| formula | symmetry | theory | remark | result |
|---|---|---|---|---|
| Cu4SnPbTe6 | Cm | PET-OMat-S (machine-learned potential) | - | polycrystalline shear modulus in the Voigt-Reuss-Hill approximation 13.92 GPa; Hill-averaged Young's modulus 37.79 GPa; highest Γ-point phonon frequency of the simulation cell 173.3 1/cm; mixing energy relative to Cu2SnTe3 and Cu2PbTe3 in the Imm2 structure -0.301 meV/atom; VRH Poisson's ratio 0.357; polycrystalline longitudinal sound velocity 3.170 km/s |
| orthorhombic K2NaLiTeSe | I212121, No. 24 | PBEsol | - | polycrystalline shear modulus in the Voigt-Reuss-Hill approximation 10.99 GPa; Hill-averaged Young's modulus 28.07 GPa; highest Γ-point phonon frequency of the simulation cell 289.6 1/cm; mixing energy relative to K2NaLiTe2 and K2NaLiSe2 in the P-4m2 structure 10.61 meV/atom; VRH Poisson's ratio 0.277; polycrystalline longitudinal sound velocity 3.451 km/s |
| Ti2NbBi | P4/mmm | PET-OMat-S (machine-learned potential) | - | polycrystalline shear modulus in the Voigt-Reuss-Hill approximation 45.52 GPa; Hill-averaged Young's modulus 120.1 GPa; C11 171.0 GPa; C12 87.69 GPa; C13 73.32 GPa; C33 185.3 GPa |
| orthorhombic ReNiB2 | Amm2, No. 38 | MACE-MPA-0 (machine-learned potential) | doubtful: it relaxed to a cell whose proportions differ from the given one's by over 8% | polycrystalline shear modulus in the Voigt-Reuss-Hill approximation 84.26 GPa; Hill-averaged Young's modulus 228.2 GPa; VRH Poisson's ratio 0.354; polycrystalline longitudinal sound velocity 5.495 km/s; transverse wave speed cT in a polycrystalline solid 2.613 km/s; θD from elastic constants 421.2 K |
| orthorhombic ScOF | Pnma, No. 62 | PBEsol | - | polycrystalline shear modulus in the Voigt-Reuss-Hill approximation 68.77 GPa; Hill-averaged Young's modulus 177.4 GPa; VRH Poisson's ratio 0.290; polycrystalline longitudinal sound velocity 7.618 km/s; transverse wave speed cT in a polycrystalline solid 4.144 km/s |
| tetragonal HfPt2Ag | P4/mmm, No. 123 | PET-OMat-S (machine-learned potential) | - | polycrystalline shear modulus in the Voigt-Reuss-Hill approximation 59.74 GPa; Hill-averaged Young's modulus 160.7 GPa; C11 224.0 GPa; C12 187.6 GPa; C13 103.5 GPa; C33 322.2 GPa |
| AgAlSe2 | P-4m2 | PBEsol | - | polycrystalline shear modulus in the Voigt-Reuss-Hill approximation 17.93 GPa; Hill-averaged Young's modulus 49.09 GPa; C11 93.87 GPa; C12 35.11 GPa; C13 54.67 GPa |
| tetragonal PdNiGa | P4/nmm, No. 129 | PET-OMat-S (machine-learned potential) | - | polycrystalline shear modulus in the Voigt-Reuss-Hill approximation 36.49 GPa; Hill-averaged Young's modulus 101.2 GPa; C11 169.6 GPa; C12 144.7 GPa; C13 122.5 GPa; C33 221.9 GPa |
| orthorhombic HfTi2Os3Al6 | Imm2, No. 44 | PET-OMat-S (machine-learned potential) | - | polycrystalline shear modulus in the Voigt-Reuss-Hill approximation 52.60 GPa; Hill-averaged Young's modulus 143.1 GPa; VRH Poisson's ratio 0.360; polycrystalline longitudinal sound velocity 5.107 km/s; transverse wave speed cT in a polycrystalline solid 2.389 km/s; θD from elastic constants 323.9 K |
| ZnGa2PbN4 | Pmm2 | PBEsol | - | polycrystalline shear modulus in the Voigt-Reuss-Hill approximation 71.90 GPa; Hill-averaged Young's modulus 186.0 GPa; VRH Poisson's ratio 0.293; polycrystalline longitudinal sound velocity 5.712 km/s; transverse wave speed cT in a polycrystalline solid 3.089 km/s; θD from elastic constants 437.7 K |
| cubic NbPtNi4 | F-43m, No. 216 | PET-OMat-S (machine-learned potential) | - | polycrystalline shear modulus in the Voigt-Reuss-Hill approximation 108.7 GPa; Hill-averaged Young's modulus 280.8 GPa; C11 354.9 GPa; C12 159.5 GPa; C44 116.7 GPa; VRH Poisson's ratio 0.292 |
| trigonal MgZn2O3 | P-3m1, No. 164 | PBEsol | - | polycrystalline shear modulus in the Voigt-Reuss-Hill approximation 80.25 GPa; Hill-averaged Young's modulus 209.3 GPa; C11 302.8 GPa; C12 120.9 GPa; C13 111.0 GPa |
| orthorhombic GaAlAsSb | Pmc21, No. 26 | PBEsol | - | polycrystalline shear modulus in the Voigt-Reuss-Hill approximation 33.67 GPa; Hill-averaged Young's modulus 85.17 GPa; VRH Poisson's ratio 0.265; estimated Vickers hardness (empirical correlation) 5.084 GPa; polycrystalline longitudinal sound velocity 4.711 km/s |
| monoclinic Sr4GeSeI2 | P2/m, No. 10 | PBEsol | - | polycrystalline shear modulus in the Voigt-Reuss-Hill approximation 15.90 GPa; Hill-averaged Young's modulus 39.38 GPa; VRH Poisson's ratio 0.239; polycrystalline longitudinal sound velocity 3.216 km/s; transverse wave speed cT in a polycrystalline solid 1.884 km/s; θD from elastic constants 190.1 K |
| monoclinic W2SiGe | P2/m, No. 10 | PET-OMAD-S (machine-learned potential) | - | polycrystalline shear modulus in the Voigt-Reuss-Hill approximation 68.40 GPa; Hill-averaged Young's modulus 184.0 GPa; VRH Poisson's ratio 0.345; polycrystalline longitudinal sound velocity 4.703 km/s; transverse wave speed cT in a polycrystalline solid 2.288 km/s; θD from elastic constants 311.1 K |
| NaLa2RbTe4 | P2/m | MACE-MPA-0 (machine-learned potential) | - | polycrystalline shear modulus in the Voigt-Reuss-Hill approximation 13.70 GPa; Hill-averaged Young's modulus 34.65 GPa; VRH Poisson's ratio 0.265; polycrystalline longitudinal sound velocity 3.013 km/s; transverse wave speed cT in a polycrystalline solid 1.704 km/s; θD from elastic constants 165.7 K |